DFT results

## YZr₂N₃ in I4/mmm
PBEsol results
magnetic moment: 0.0 μB per atom

## samarium(III) telluride (Sm₂Te₃) in Pnma
r²SCAN results
remark: 4f moments left out
magnetic moment: 0.0 μB per atom